Computed values

When an N vacancy near the interface of SiO2 on Si3N4 (model 2) (1.2 Å into the amorphous Si3N4 from interface 2, at a site bonded to 3 Si) is calculated with HSE06 (remark: one site in one model), the net spin moment (charge state -1) is 0.00 μB and the shortest distance across the vacancy, Si-Si (charge state -1) is 2.29 Å. When an O atom (bonded to 2 In and 2 Zn; 2.89 Å from the defect) at interstitial H (charge +1; as a hydroxyl; nearest metals Zn at 2.4 Å, Zn at 2.4 Å, In at 2.6 Å, Ga at 2.7 Å and In at 2.9 Å) in a-InGaZnO (In:Ga:Zn = 5:1:6) is calculated with r²SCAN (remark: not checked against measurements; a learned potential made the glass; without the cell's charged background, about 0.2 eV higher per unit of positive charge; with the core hole its sign may differ), the initial-state O 1s binding-energy shift (relative to its element's mean in the defect-free film) is 0.25 eV and the initial-state O 1s binding-energy shift (relative to the same atom without the defect) is 0.02 eV. We ran PBE0-D3(BJ)/SMD//B3LYP-D4 on aqueous hydrolysis of Si(OH)$_3$-OH at the Si–O linkage (no further explicit waters, etchant at 1 mol/L, associative path) (remark: this method missed its lab check; the change with temperature is unreliable) and found that its log10 of the Eyring rate per bond in s⁻¹ (80 °C, in pure water) is -8.1 and its log10 of the Eyring rate per bond in s⁻¹ (160 °C, in pure water) is -5.2. When the transition state of the gas-phase ligand exchange Ru(acac)3 + BH3 → RuH(acac)2 + BH2OC(CH3)(CHC(CH3)(O)) (doublet path, step 1 of 2; acac: acetylacetonate) is calculated with ωB97X-D3(BJ), the Ru-O distance (bond that the reaction breaks) is 2.08 Å, the Ru-O Mayer bond order (bond that the reaction breaks) is 0.63, the B-H distance (bond that the reaction breaks) is 1.24 Å, the B-H Mayer bond order (bond that the reaction breaks) is 0.79, the Ru-H distance (bond that the reaction forms) is 2.11 Å and the Ru-H Mayer bond order (bond that the reaction forms) is 0.23. When Si-O bond breaking by H$_3$PO$_4$(aq) in SiO$_2$ modeled as a Si(OSiH$_3$)F$_2$-OSiH$_3$ cluster (4 further explicit waters, etchant at 1 mol/L, associative path) is calculated with r2SCAN-D4/SMD//B3LYP-D4 (remark: this method missed its lab check), the Gibbs energy of the reactant complex relative to the separated reactants (25 °C) is 27.0 kJ/mol, the Gibbs energy of the first transition state relative to the separated reactants (Si-O forms, 25 °C) is 44.7 kJ/mol, the Gibbs energy of the first intermediate relative to the separated reactants (adduct, 25 °C) is 24.5 kJ/mol, the Gibbs energy of the second intermediate relative to the separated reactants (adduct, 25 °C) is 42.7 kJ/mol, the Gibbs energy of the third transition state relative to the separated reactants (Si-O breaks, 25 °C) is 52.2 kJ/mol and the Gibbs energy of the product complex relative to the separated reactants (25 °C) is 42.0 kJ/mol. When EtSH adsorbed on bare anatase TiO2(001) (coverage 0.78 per nm², reacted: split into C2H5S (on Ti) and H (on O), 1 S-H bond opened) is calculated with ωB97M-V//r2SCAN+rVV10 (remark: not checked against measurements; the real surface's reconstruction is left out; the surface is metastable, as it has a lower form; other products may be lower), the reactive adsorption energy from the gas (negative if exothermic) is -1.71 eV. We ran rev-vdW-DF2 on the reaction Rh(acac)(CO)2(g) + 19/6 O3(g) → Rh(s) + 3 CO2(g) + 4 CO(g) + 7/2 H2O(g) (acac: acetylacetonate) (remark: this method missed its lab check, putting depositions too far uphill) and found that its electronic reaction energy is -19.97 eV, its reaction free energy with each gas at 1 bar (200 °C) is -24.50 eV, its reaction free energy with each gas at 1 bar (300 °C) is -25.41 eV and its reaction free energy with each gas at 1 bar (400 °C) is -26.31 eV. When the reaction Ir(cod)(Cp)* + O* → Ir(cyclo[CCH2CH2CHCHCH2CH2CH])(Cp)* + OH* on Ir(211) precovered with 7.7 O per nm² (1.82 nm² cell, cod: 1,5-cyclooctadiene) is calculated with harmonic transition-state theory on RPBE//rev-vdW-DF2 (remark: may be too fast, as any rise to the separated fragments isn't counted), the log10 of the forward rate constant in s⁻¹ (200 °C, per site at unit coverages) is 8.5, the log10 of the forward rate constant in s⁻¹ (300 °C, per site at unit coverages) is 9.4 and the log10 of the forward rate constant in s⁻¹ (400 °C, per site at unit coverages) is 10.0. When a 2-atom Fe cluster on monolayer MoSe2 (unreacted with the surface) is calculated with r2SCAN+rVV10 (remark: this method missed its lab check; rests on an intact structure that is metastable against reacting with the surface; the flat form isn't level), the energy of the heaped or upright form less the flat-lying form is 0.03 eV. We ran RPBE//r2SCAN+rVV10 on the etch step (*Ge)2(*GeH)GeF + HCl(g) → (*Ge)2GeClF + *GeH2 (HCl breaking the Ge-Ge dimer bond) on H-Ge(100) surface (2×1, 1 H on each dimer atom) (1.28 nm² cell) (remark: r2SCAN+rVV10 missed its lab check on barriers) and found that its activation barrier (from the adsorbed state) is 1.33 eV. When the reaction Si2H6* + F* → SiH3SiH2* + HF* on Si-terminated IrSi(011) (axes b < a < c) precovered with 5.1 F per nm² (1.57 nm² cell) is calculated with r2SCAN+rVV10//rev-vdW-DF2 (remark: the same calculation in rev-vdW-DF2 missed its lab check on clean surfaces' barriers; an adsorbed state may be short-lived; it may split as it lands; the surface itself rearranges; the layer rearranges into a higher form than its reference, and a lower one may exist; the barrier may be too high, as the path starts above the reactants' lowest state; the saddle has no imaginary mode on a rigid slab; DFT didn't follow the whole path), the activation barrier from the separately adsorbed reactants is 0.65 eV. We ran r2SCAN molecular dynamics on the recoil ejection of AlF2 from the surface of rearranged form of amorphous Al2O3 with OH, then modified (added HF: 1.8 per nm²) (kick along the outward normal to the group AlF2 as a whole, which has 2 Al-O bonds to the surface and whose Al lies 1.68 Å below the highest atom, 1.11 nm² cell at 0 K) (remark: not checked against measurements; may be off, as the trajectory didn't conserve energy well; a learned potential made the glass; the threshold for a recoil of one of its atoms alone could be quite different) and found that its threshold recoil energy (at which the Al leaves as Al2F2O(OH)2) is 18.3 eV. We ran r²SCAN on Zn2SnO4 (P4122) with Mo on 3.12% of the Zn sites (7.7×10²⁰ cm⁻³) (periodic array of neutral dopants, site beside 6 O, at the undoped r2SCAN lattice, no spin-orbit coupling) (remark: the same calculation in HSE06 missed its lab check) and found that its optical effective mass along c (undoped host with as many electrons in rigid bands) is 0.403 m_e and its optical effective mass perpendicular to c (undoped host with as many electrons in rigid bands) is 0.397 m_e. We ran optB86b-vdW on r2SCAN geometries on a vanadium substitutional on Ni in orthorhombic Ni$_2$Si (Pnma) (the lowest of the inequivalent sites, rich limits set by the pure elements or spontaneous vacancies, ignoring other compounds) (remark: not checked against measurements) and found that its solution energy (Ni-rich, V from bulk V) is 0.65 eV and its solution energy (Si-rich, V from bulk V) is -0.16 eV. When a vanadium substitutional on Ga in monoclinic Ga$_2$O$_3$ (charge +1, spin 1/2, on the Ga site with 6 O at a mean 2.00 Å, about Cs symmetry) is calculated with PBEsol on HSE06 geometries, the net spin on all the Ga atoms is 0.03 electrons, the net spin on all the O atoms is 0.01 electrons and the net spin on all the V atoms is 0.96 electrons. When the recoil ejection of CuBr from the surface of surface obtained by adding 4.6 Br atoms per nm² to bare Cu(111) (kick along the outward normal to the group CuBr as a whole with ligands that it shared with its neighbours, which has 9 Cu-Cu and 2 Br-Cu bonds to the surface and whose Cu lies 2.02 Å below the highest atom, 0.66 nm² cell at 0 K, one trajectory after a recoil of 5.127 eV) is calculated with r2SCAN molecular dynamics, the magnetic moment within the CuBr's atomic spheres (at 22.05 fs) is 0.00 μB, the magnetic moment within the CuBr's atomic spheres (at 43.8 fs) is 0.00 μB, the magnetic moment within the CuBr's atomic spheres (at 66.62 fs) is 0.00 μB, the magnetic moment within the CuBr's atomic spheres (at 93.24 fs) is 0.00 μB, the magnetic moment within the CuBr's atomic spheres (at 128.9 fs) is 0.00 μB and the magnetic moment within the CuBr's atomic spheres (at 168.9 fs) is 0.00 μB. We ran r2SCAN ΔSCF on the F-Mg pair (F$_\text{i}$–Mg$_\text{Si}$) in 4H-SiC (4H polytype, charge -1, on the Si site with 4 C at 1.88 to 1.89 Å, atom: C with 1 F at 1.44 Å and 3 Si at 1.87 to 1.88 Å, 1.4 Å from the defect) (remark: such values missed their lab check) and found that its core-level C 1s binding-energy shift (relative to the same site in the perfect crystal) is 1.68 eV, its core-level C 1s binding-energy shift (relative to the mean over C's sites in the perfect crystal) is 1.71 eV, its initial-state part of the C 1s shift (relative to the same site in the perfect crystal) is 1.37 eV and its final-state (screening) part of the C 1s shift (relative to the same site in the perfect crystal) is 0.31 eV. When the reaction Zr-O + H2 → Zr-H + H-O of one molecule with one Zr-O bond in a-Zr$_2$Al$_2$O$_7$ (at one 2.21 Å bond picked as typical, with the attacked Zr bonded to 7 O, and the leaving O to 2 Al and 1 Zr at angles of 97° and 139° to the bond) is calculated with r2SCAN on r2SCAN+rVV10 geometries (remark: barely checked against measurements; a learned potential made the glass; probably about 0.2 eV too low, to judge by coupled cluster on molecules; the search is unsure in glasses with a metal; the attacked bond doesn't fully break; a higher saddle may lie on the way), the transition-state energy (relative to the free gas and the empty glass) is 2.52 eV. We ran HSE06 on r2SCAN geometries on α-Ga$_2$O$_3$ (R-3c) doped with Zr on 6.25% of the Ga sites (2.6×10²¹ cm⁻³) (periodic array of neutral dopants, at the undoped r2SCAN lattice, no spin-orbit coupling) (remark: this method missed its lab check) and found that its optical effective mass along c (undoped host with as many electrons in rigid bands) is 0.538 m_e and its optical effective mass perpendicular to c (undoped host with as many electrons in rigid bands) is 0.501 m_e. We ran HSE06 on H interstitial near the amorphous La$_2$O$_3$/amorphous SiO$_2$ interface (4.0 Å into the amorphous La2O3 from interface 1, bonded to 1 O at charge +2, bonded to 2 La at charge -1) (remark: one site in one model; its depth differs with its charge) and found that its net spin moment (charge state +2) is 1 μB, its length of the H atom's shortest bond, to O (charge state +2) is 0.965 Å, its intrinsic atomic orbital (IAO) charge of the H atom (charge state +2) is 0.38 e and its largest Hirshfeld spin of one atom, on O (charge state +2) is 0.47 μB. We ran optB88-vdW//rev-vdW-DF2 on Al(CH$_3$)$_2$Cl* → Al(CH$_3$)$_2$* + Cl* on F-precovered, Al-terminated Al$_3$Ta(110) (15.1 F/nm²) (1.4 nm² cell) (remark: the same calculation in rev-vdW-DF2 missed its lab check on clean surfaces' barriers; the surface itself rearranges; the layer rearranges into a lower form than its reference; the layer has a lower arrangement that the search missed; counts from the reactant's rearranged layer; the search may have missed a lower arrangement of the layer; may include a further rebuilding of the surface) and found that its activation barrier from the adsorbed reactant is 0.04 eV. We ran r2SCAN+rVV10 on the reaction Ag(C2H5)* → Ag vacancy + Ag(C2H5)(g) at a top Ag atom (originally bonded to 4 Cl) on (100) AgCl surface (1.81 nm² cell) (remark: not checked against measurements; a state may be metastable; the whole slab distorted, so it may not be the real surface) and found that its desorption energy of the etch product is 2.60 eV. When an O atom (bonded to 3 In and 1 Zn at 2.02 to 2.25 Å) in a-InGaZnO (In:Ga:Zn = 10:1:1) (defect-free, quenched sample 5) is calculated with HSE06 on r2SCAN geometries (remark: such values missed their lab check; a learned potential made the glass; the sign means little, as η is near 1), the quadrupole coupling C_Q of ¹⁷O is 2.20 MHz. When a short-circuited W(110)/ZrO$_2$(001)/W(110) capacitor with a polar Pca2_1 film (8 cation planes thick, bcc W strained to fit the film, abrupt single-domain model, polarization counted from cubic fluorite, with 1/2 O removed for each outermost cation at its top interface) is calculated with r2SCAN+rVV10 (remark: not checked against measurements; such voltages were far off in lab checks, mostly with the wrong sign), the built-in voltage (top electron barrier minus bottom, at zero displacement field) is -0.34 V. We ran rev-vdW-DF2 on the reaction Ru(dmpd)2* + O* → Ru(dmpd)* + CH3C(CH2)CHC(CH2)(CH3)O* on Ru(10-15) precovered with 5.9 O per nm² (1.69 nm² cell, dmpd: 2,4-dimethylpentadienyl) (remark: the layer rearranges into a higher form than its reference, and a lower one may exist; the search may have missed a lower arrangement of the layer; DFT didn't follow the whole path) and found that its Ru-C distance in the transition state (breaking bond) is 2.45 Å, its C-O distance in the transition state (forming bond) is 3.75 Å, its magnitude of the transition state's imaginary frequency (rigid slab) is 86 cm-1, its net Bader charge on the adsorbate in the transition state is -0.89 e and its zero-point correction to the forward barrier is 0.02 eV. When Se_N-doped cubic BN (F-43m) at 6.25% N-site occupancy (5.3×10^21 cm^-3) (periodic array of neutral dopants, at the undoped r2SCAN lattice, no spin-orbit coupling) is calculated with LAK on r2SCAN geometries (remark: the same calculation in HSE06 missed its lab check), the computed change in the band gap (undoped host with as many electrons in jellium) is -0.099 eV, the optical effective mass (undoped host with as many electrons in jellium) is 0.482 m_e and the unscreened plasma energy (undoped host with as many electrons in jellium) is 3.90 eV. We ran r2SCAN ΔSCF on r2SCAN+rVV10 geometries on a C atom (in C5HF6O2; bonded to 3 F and C; one of 2 alike) of reacted hexafluoroacetylacetone (enol) (split into C5HF6O2 (on In) and H (on O)) on fluorinated bixbyite In$_2$O$_3$(111) surface (3.4 bridging F/nm²) (coverage 0.56 per nm²) (remark: its lab check passed, but had no case like this; other products may be lower) and found that its core-level C 1s binding energy (from the vacuum level of the adsorbate-free surface, calibrated to one measured line) is 297.87 eV. We ran r²SCAN on an O atom (bonded to 2 In, 1 Ga and 1 Zn at 1.89 to 2.30 Å) in a-InGaZnO (In:Ga:Zn = 2:3:1) (defect-free, quenched sample 3) (remark: such values missed their lab check; a learned potential made the glass; the sign means little, as η is near 1) and found that its quadrupole coupling C_Q of ¹⁷O is -1.65 MHz and its field-gradient asymmetry η is 0.91. We ran LAK on r2SCAN geometries on an O atom (bonded to 2 In and 1 Zn; 2.81 Å from the defect) at an O vacancy with one H 3.5 Å away (charge -1; as H on metal; the missing O was bonded to 1 Ga and 3 Zn; the metals nearest to the vacant site are Zn at 1.5 Å, Ga at 1.7 Å, Zn at 2.0 Å, In at 3.3 Å and Ga at 3.5 Å) in amorphous In-Ga-Zn oxide (In:Ga:Zn = 3:2:1) (remark: such values missed their lab check; a learned potential made the glass; metals trap two of the electrons, and in HSE06 such forms are almost never as stable as charge +1) and found that its quadrupole coupling C_Q of ¹⁷O is 5.17 MHz. We ran LAK on r2SCAN geometries on an O atom (bonded to 2 In and 1 Zn; to 3 In and 1 Zn without the defect; 2.44 Å from the defect) at interstitial H (charge -1; as H on metal; nearest metals In at 1.9 Å, In at 2.0 Å, Zn at 2.7 Å, In at 2.9 Å and In at 3.5 Å) in a-In-Zn-O (cation ratio In:Zn = 5:1) (remark: such values missed their lab check; a learned potential made the glass; usually not the lowest form at this charge; includes a lasting rearrangement of the glass; the sign means little, as η is near 1) and found that its quadrupole coupling C_Q of ¹⁷O is 2.81 MHz. When AlHI$_2$ adsorbed on Al/Cu-terminated η2-CuAl(001) (axes b < c < a) is calculated with r2SCAN+rVV10//rev-vdW-DF2 (remark: the same calculation in rev-vdW-DF2 missed its lab check on binding energies), the harmonic free energy of adsorption at 10 Pa (200 °C) is -1.08 eV, the harmonic free energy of adsorption at 10 Pa (300 °C) is -0.81 eV and the harmonic free energy of adsorption at 10 Pa (400 °C) is -0.54 eV. We ran HSE06 on the Zr-N pair (Zr$_\text{Hf}$–N$_\text{O}$) in m-HfO$_2$ (charge 0, spin 1/2, on the O site with 3 Hf at a mean 2.08 Å, about C1 symmetry, nucleus: O with 3 Hf at 2.05 to 2.13 Å, 2.79 Å from the atom with the most spin) (remark: this charge is never the stable one) and found that its isotropic ¹⁷O hyperfine coupling a is -6.96 MHz, its axial ¹⁷O hyperfine coupling b (A∥ = a + 2b) is -4.55 MHz, its net spin on the atom (in its Voronoi cell) is 0.026 electrons, its net s spin on the atom (in its PAW sphere) is 0.001 electrons and its net p spin on the atom (in its PAW sphere) is 0.022 electrons.